Calculations on Cs2Rb2Au2PAs (Pm, #6) with r²SCAN yield an average Au-site bond length (2 nearest neighbors) of 2.449 Å.
Calculations on K7Au5Sb4O16 (P2) with PBEsol yield an average Au-site bond length (2 nearest neighbors) of 2.066 Å.
With HSE06+D3, we obtain for C12H8AuN5O3 (C2, #5) an average Au-site bond length (2 nearest neighbors) of 2.023 Å.
Calculations on PdAu2F5 (C2/m, #12) with PBEsol yield an average Au-site bond length (2 nearest neighbors) of 2.046 Å.
With r²SCAN, we obtain for PtAuO2 (P2/m, #10) an average Au-site bond length (2 nearest neighbors) of 2.326 Å.